Computed values

[r²SCAN+rVV10//rev-vdW-DF2] the reaction CH3NC(CH3)O* + O* → CH3C(O)NCH2* + OH* on Cu(111) (remark: the same calculation in rev-vdW-DF2 missed its lab check): ΔE‡ from the separately adsorbed reactants = 1.14 eV
[r²SCAN+rVV10//rev-vdW-DF2] the reaction Co(iPr-amd)2* + H* → Co(iPr-amd)* + HiPr-amd* on Co/Si-terminated CoSi(100) precovered with 10.2 H per nm², 1.56 nm² cell, HiPr-amd: N,N'-diisopropylacetamidine, iPr-amd: N,N'-diisopropylacetamidinate (remark: the same calculation in rev-vdW-DF2 missed its lab check on clean surfaces' barriers; the energy of spin polarization is rev-vdW-DF2's; close to its periodic image, so may depend on the cell's size; the barrier may be far too high, as the path may not begin at the reactant's lowest pose; the slab's lower magnetic state isn't used): ΔE‡ from the separately adsorbed reactants = 1.59 eV
[r²SCAN+rVV10//rev-vdW-DF2] the reaction MoOF4* + Si* → MoOF3* + SiF* on Mo(110) precovered with 10.7 Si per nm², 1.12 nm² cell (remark: the same calculation in rev-vdW-DF2 missed its lab check on clean surfaces' barriers; an adsorbed state may be short-lived; a lower path, on which other bonds change too, may exist; the barrier may be too low, as DFT didn't follow the whole path; DFT didn't follow the whole path): ΔE‡ from the separately adsorbed reactants = 0.78 eV
[RPBE//rev-vdW-DF2] the reaction CCCH2O* + O* → CCCHO* + OH* on Ir(100): ΔE‡ from the separately adsorbed reactants = 1.22 eV
[optB88-vdW//rev-vdW-DF2] reaction Al(CH3)3* + NiCl2* → Al(CH3)3Cl* + NiCl* on the Al-terminated NiAl(100) surface (remark: the same calculation in rev-vdW-DF2 missed its lab check; only an estimate, as no saddle converged; further bonds break past the saddle): ΔE‡ from the separately adsorbed reactants = 0.20 eV
[optB88-vdW//rev-vdW-DF2] step ZrHF3* + H* -> ZrF3* + H2* over Al-terminated D0₂₃ ZrAl3(110) (remark: the same calculation in rev-vdW-DF2 missed its lab check; the saddle is mainly another motion than the bond's breaking): ΔE‡ from the separately adsorbed reactants = 1.38 eV
[RPBE//rev-vdW-DF2] the reaction SiCH3* + H* → CH4* + Si* on Co/Si-terminated CoSi2(110): ΔE‡ from the separately adsorbed reactants = 2.11 eV
[RPBE//rev-vdW-DF2] elementary step RuCl2(CO)3* + AlCl2* → RuCl(CO)3* + AlCl3* on Al/Ru-terminated RuAl(110) (remark: the saddle has no imaginary mode on a rigid slab): ΔE‡ from the separately adsorbed reactants = 0.36 eV
[rev-vdW-DF2] the reaction CuI* + H* → Cu* + HI* on Al/Cu-terminated θ-CuAl2(101) (remark: this method missed its lab check; only an estimate, as no saddle converged): ΔE‡ from the separately adsorbed reactants = 1.67 eV
[r²SCAN+rVV10//rev-vdW-DF2] reaction Rh(EtCp)(CO)2* + H* → Rh(CO)2* + EtCpH* on Rh(111) precovered with 10.2 H per nm², 1.57 nm² cell, EtCpH: 1-ethylcyclopentadiene (remark: the same calculation in rev-vdW-DF2 missed its lab check on clean surfaces' barriers; the barrier may be too high, as the path starts above the reactants' lowest state; the slab's lower magnetic state isn't used): ΔE‡ from the separately adsorbed reactants = 1.95 eV
[optB88-vdW//rev-vdW-DF2] acac_ad + CH3CH2OH_ad → Hacac_ad + CH3CH2O_ad on the (111) surface of Pt, Hacac: acetylacetone (enol), acac: acetylacetonate (remark: the same calculation in rev-vdW-DF2 missed its lab check; the top lies below the separated reactants or products): ΔE‡ from the separately adsorbed reactants = 0.17 eV
[rev-vdW-DF2] SiH4_ads + Br_ads → SiH3_ads + HBr_ads on mixed Mo/Si-terminated tetragonal MoSi2(110) (remark: this method missed its lab check; the top lies below the separated reactants or products): ΔE‡ from the separately adsorbed reactants = 1.23 eV
[r²SCAN+rVV10//rev-vdW-DF2] reaction WO(OH)Cl2* + H* → WOCl2* + H2O* on the W(110) surface (remark: the same calculation in rev-vdW-DF2 missed its lab check; the path's real top is probably higher; only an estimate, as no saddle converged; further bonds break past the saddle): ΔE‡ from the separately adsorbed reactants = 1.30 eV
[optB88-vdW//rev-vdW-DF2] the reaction Ru(dmpd)2* + O* → Ru(dmpd)* + CH3C(CH2)CHC(CH3)CH2O* on Ru(0001) precovered with 5.0 O per nm², 1.59 nm² cell, dmpd: 2,4-dimethylpentadienyl (remark: the same calculation in rev-vdW-DF2 missed its lab check on clean surfaces' barriers; the barrier may be far too high, as the path may not begin at the reactant's lowest pose; the path may rise further; only an estimate, as no saddle converged): ΔE‡ from the separately adsorbed reactants = 1.01 eV
[r²SCAN+rVV10//rev-vdW-DF2] reaction Al(CH3)* + H* → Al* + CH4* on Al/Cu-terminated η2-CuAl(001) (axes b < c < a) (remark: the same calculation in rev-vdW-DF2 missed its lab check; a lower minimum lies just before the saddle): ΔE‡ from the separately adsorbed reactants = 1.28 eV
[optB88-vdW//rev-vdW-DF2] the reaction CH3CH(CH3)NCHCHNC(CH3)CH3* + O* → CH3CH(CH3)NCHCNC(CH3)CH3* + OH* on Ni(111) (remark: the same calculation in rev-vdW-DF2 missed its lab check): ΔE‡ from the separately adsorbed reactants = 1.07 eV
[rev-vdW-DF2] reaction SiN(CH3)2* + H* → HN(CH3)2* + Si* on Ni/Si-terminated NiSi(010) (axes b < a < c) (remark: this method missed its lab check; the saddle is only one stage's, and another may be higher; DFT didn't follow the whole path): ΔE‡ from the separately adsorbed reactants = 1.65 eV
[rev-vdW-DF2] Langmuir–Hinshelwood reaction between MoNBr* and H* giving MoN* and HBr* on Mo/N-terminated beta-Mo2N(001) (remark: this method missed its lab check; the path's real top is probably higher; only an estimate, as no saddle converged; the top lies below the separated reactants or products): ΔE‡ from the separately adsorbed reactants = 2.58 eV
[optB88-vdW//rev-vdW-DF2] reaction HfCp(NH)Cl2* + H* → HfCp(NH)Cl* + HCl* on Hf/N-terminated HfN(100) (remark: the same calculation in rev-vdW-DF2 missed its lab check; the surface itself rearranges; freeing the products takes more than this barrier; only an estimate, as no saddle converged; a reactant or product has no intact minimum): ΔE‡ from the separately adsorbed reactants = 2.09 eV
[optB88-vdW//rev-vdW-DF2] the reaction NH* + O* → OH* + N* on Al-terminated Ni2Al3(10-11) (remark: the same calculation in rev-vdW-DF2 missed its lab check; a much lower path may exist): ΔE‡ from the separately adsorbed reactants = 1.87 eV
[optB88-vdW//rev-vdW-DF2] the reaction TiCl4* + SiI3* → TiCl3* + SiClI3* on Si/Ti-terminated Ti5Si3(0001) (remark: the same calculation in rev-vdW-DF2 missed its lab check; the program warned about an electronic state; close to its periodic image, so may depend on the cell's size; a much lower path may exist; the path's real top is probably higher; only an estimate, as no saddle converged): ΔE‡ from the separately adsorbed reactants = 2.25 eV
[r²SCAN+rVV10//rev-vdW-DF2] reaction Ti(CH3)Cl3* + Si* → Ti(CH3)Cl2* + SiCl* on Si/Ti-terminated C54-TiSi2(131) (axes a < b < c) (remark: the same calculation in rev-vdW-DF2 missed its lab check; the barrier may be too low, as DFT didn't follow the whole path): ΔE‡ from the separately adsorbed reactants = 0.99 eV
[rev-vdW-DF2] Langmuir–Hinshelwood step NbF5* + H* → NbF4* + HF* on H-precovered (9.8 H per nm²), Si-terminated NbSi2(10-12), 1.53 nm² surface supercell (remark: this method missed its lab check on clean surfaces' barriers; it may split as it lands; the surface itself rearranges; the layer rearranges into a higher form than its reference, and a lower one may exist; the barrier may be too low, as DFT didn't follow the whole path; DFT didn't follow the whole path): ΔE‡ from the separately adsorbed reactants = 1.91 eV
[rev-vdW-DF2] reaction Sc(MeCp)* + H* → Sc* + MeCpH* on Sc/Si-terminated ScSi(010) (axes c < a < b), MeCpH: 1-methylcyclopentadiene (remark: this method missed its lab check; the saddle is only one stage's, and another may be higher; a lower path, on which other bonds change too, may exist; DFT didn't follow the whole path): ΔE‡ from the separately adsorbed reactants = 2.48 eV
[rev-vdW-DF2] the reaction MoI4* + Si* → MoI3* + SiI* on Si-terminated Mo3Si(110) precovered with 8.9 Si per nm², 1.35 nm² cell (remark: this method missed its lab check on clean surfaces' barriers): ΔE‡ from the separately adsorbed reactants = 0.51 eV
[rev-vdW-DF2] the reaction Al(N(CH3)2)3* + Ti(CH3)Cl3* → Al(N(CH3)2)3Cl* + Ti(CH3)Cl2* on Al-terminated Al3Ti(110) (remark: this method missed its lab check): ΔE‡ from the separately adsorbed reactants = 1.34 eV
[rev-vdW-DF2] the reaction Zr(CH3)* + H* → Zr* + CH4* on Si-terminated ZrSi2(021) (axes c < a < b) (remark: this method missed its lab check; only an estimate, as no saddle converged): ΔE‡ from the separately adsorbed reactants = 0.93 eV